Computed values

Calculations on Va_{O} (q = 0) in Pb2AlTaO6 in #148 (40-atom supercell, elemental reference states) with PBEsol yield an E_form of 5.35 eV.

With r2SCAN+D3(BJ), we obtain for a 2D slab of At2Br in #5 (number of layers: 3) an average nearest-neighbour interatomic distance of 2.859 Å, a z_max − z_min of the atomic positions of 10.83 Å and an average layer-to-layer distance of 3.939 Å.

Calculations on Va_{Al} (q = 0) (next to 6 Al, 4 Ni and 4 Pt) in RuPtNi2Al4 in #99 (32-atom simulation cell) with MS0 yield an average DOS within approximately ±0.4 eV of the Fermi level of 0.354 states/eV per atom.

With PBEsol, we obtain for the (11-20) surface of Hf2InN in R3m (4.8 Å film) an average DOS within approximately ±0.2 eV of the Fermi level of 0.705 states/eV per atom.

Calculations on a half-Heusler ScPtSn(110) slab (t_film = 6.7 Å) with r2SCAN yield an average DOS within approximately ±0.2 eV of the Fermi level of 0.850 states/eV per atom.

Calculations on As_{Si} (site 2 of 7) in Si7C in #6 (site fraction 1/28) with AM05 (remark: doubtful: it includes the strain energy of another functional's geometry) yield a substitution energy E_sub of 0.66 eV.

Calculations on Sr4GeTeI2 in #10 with r2SCAN+rVV10 yield a calculated largest energy gap near the Fermi level of 0.270 eV and a calculated E_gap (HOMO-LUMO) of 0.270 eV.

With r2SCAN, we obtain for the (100) surface of Pd7SnGe2 in I4/mmm (8.0 Å film) a surface energy per unit area of 1.30 J m⁻².

With SCAN+rVV10, we obtain for Ag substituting for Li in LiH2AsOF6 in Imma (1 in 4) (remark: doubtful: it includes the strain energy of another functional's geometry) a substitution energy E_sub of 4.57 eV.

With r2SCAN-L, we obtain for Ge_{Al} in LiHfPtAl in #216 (site fraction 1/8) a calculated largest energy gap near the Fermi level of 1.413 eV and a calculated E_gap (HOMO-LUMO) of 0.000 eV.

With r2SCAN+rVV10, we obtain for Mn_{Si} in sinoite (Si2N2O) (site fraction 1/16) a calculated E_gap (HOMO-LUMO) of 0.961 eV.

Calculations on Cl_{O} in AgNCO in #11 (site fraction 1/8) with LDA (remark: doubtful: the moment doesn't fit the electron count, so bands are partly filled on this k-mesh) yield a M_tot per cell of 0.782 μB and a largest local magnetic moment (spin contribution) of 0.164 μB.